First-principles data

With HSE06 hybrid DFT, we obtain for a pair made of a N dopant on an O site and a N dopant on an O site in monoclinic HfO<sub>2</sub> (charge +1, spin 1/2, on the O site with 3 Hf at a mean 2.08 Å and the O site with 3 Hf at a mean 2.08 Å, about C1 symmetry, nucleus: O with 4 Hf at 2.15 to 2.26 Å, 5.03 Å from the atom with the most spin) an isotropic ¹⁷O hyperfine coupling a of -5.57 MHz, an axial ¹⁷O hyperfine coupling b (A∥ = a + 2b) of -1.14 MHz, a quadrupole coupling eQVzz/h of ¹⁷O of -0.84 MHz, a field-gradient asymmetry η of 0.16, a net spin on the atom (in its Voronoi cell) of 0.007 electrons and a net s spin on the atom (in its PAW sphere) of 0.001 electrons.
With HSE06 hybrid DFT, we obtain for C on Si's site next to interstitial O in α-quartz SiO2 [P3221] (charge -1, spin 1/2, about C1 symmetry, nucleus: O with 1 Si at 1.64 Å, part of the defect and with the most spin) (remark: this charge is never the stable one) an isotropic ¹⁷O hyperfine coupling a of -44.2 MHz, an axial ¹⁷O hyperfine coupling b (A∥ = a + 2b) of -128 MHz, a quadrupole coupling eQVzz/h of ¹⁷O of -12.5 MHz, a field-gradient asymmetry η of 0.40, a net spin on the atom (in its Voronoi cell) of 0.823 electrons and a net s spin on the atom (in its PAW sphere) of 0.011 electrons.